Calculated properties

Task: estimate the r²SCAN result for RhW (space group P4/mmm).
Answer: energy of formation -0.15 eV/atom

Q: What does PET-OMat-S (machine-learned potential) give for SrRu2SiAs (space group I4mm)?
A: The volume is 19.1 Å³/atom.

Task: estimate the r²SCAN result for CuSrGe3 (space group I4mm).
Answer: density of states within about 0.2 eV of the Fermi level 0.212 states/eV per atom, Drude plasma energy (mean over directions) 5.274 eV, Drude plasma energy (in the basal plane) 6.256 eV, Drude plasma energy (along c) 2.273 eV, resistivity times mean free path, ρλ (mean over directions) 19.60 10⁻¹⁶ Ω m² and resistivity times mean free path, ρλ (in the basal plane) 14.30 10⁻¹⁶ Ω m²

Task: estimate the LDA result for TaZr3CN3 (space group Amm2).
Answer: density of states within about 0.2 eV of the Fermi level 0.319 states/eV per atom

Q: What does HSE06 give for AgCuSc2Se4 (space group I-42m) (+1.5% uniaxial strain along [001], other dimensions held)?
A: The theoretical band gap is 2.34 eV.

Q: What does rMS-RPBEl give for Ca3PIBr2 (space group P4/mmm)?
A: The energy of formation is -1.65 eV/atom.

Task: estimate the evGW0@PBEsol result for CdZn3S2Se2 (space group Amm2) (on the lattice of MgZn3S2Se2).
Answer: theoretical band gap 2.37 eV

Task: estimate the PBEsol result for SnIn7Au4 (space group P-43m) (remark: without LO-TO splitting).
Answer: top optical phonon 149 cm-1

Q: What does r2SCAN+D4 give for Zn4BeS4Te (space group R3m)?
A: The energy of formation is -0.89 eV/atom.

Q: What does vdW-DF-cx give for Zn5STe4 (space group I-4m2) (remark: doubtful: it includes the strain energy of another functional's geometry)?
A: The energy of formation is -0.39 eV/atom.

Q: What does HSE06 give for NbZrSi (space group Ima2) (fixed ZrWSi cell)?
A: The theoretical band gap is 0.00 eV.

Task: estimate the LDA result for NiCuLa2Sb2 (space group P-6m2).
Answer: theoretical band gap 0.00 eV

Q: What does r²SCAN give for GaAlNi (space group Amm2)?
A: The lowest optical phonon at the zone centre (negative if imaginary) is 92.28 cm⁻¹.

Q: What does r2SCAN+SOC give for Ru6WTa (space group P4/mmm)?
A: The volume is 14.3 Å³/atom.

Q: What does optPBE-vdW give for AuLaN (space group P4/nmm)?
A: The volume is 18.8 Å³/atom.

Task: estimate the sX-LDA result for AlScGe (space group P-62m).
Answer: theoretical band gap 0.00 eV

Q: What does M11 give for Sr3GeN3 (space group R-3) (on the lattice of Ca3GeN3)?
A: The theoretical smallest direct gap is 5.125 eV.

Q: What does HSE06 give for CrMo2W (space group P4/mmm)?
A: The density of states within about 0.2 eV of the Fermi level is 0.315 states/eV per atom and the mean Fermi velocity is 5.174 10⁵ m/s.

Q: What does GAM give for W2C (space group R-3m)?
A: The density of states within about 0.2 eV of the Fermi level is 0.421 states/eV per atom, the mean Fermi velocity is 6.412 10⁵ m/s, the Drude plasma energy (mean over directions) is 6.460 eV, the Drude plasma energy (in the basal plane) is 6.867 eV, the Drude plasma energy (along c) is 5.559 eV and the resistivity times mean free path, ρλ (mean over directions) is 8.328 10⁻¹⁶ Ω m².

Q: What does PET-OMAD-S (machine-learned potential) give for Ti4ZrC5 (space group I4/m)?
A: The bulk modulus is 222 GPa.

Q: What does r²SCAN give for SrAg4P2 (space group R-3m) (remark: without LO-TO splitting)?
A: The top optical phonon is 235 cm-1.

Task: estimate the MN15-L result for NbMoCN (space group P-6m2).
Answer: theoretical band gap 0.00 eV

Q: What does PBEsol give for ZnMgSe2 (space group Pna21)?
A: The mean electron mass is 0.15 m_e.

Task: estimate the MS0 result for ZnHg2Be3Se6 (space group P3m1).
Answer: energy of formation -0.54 eV/atom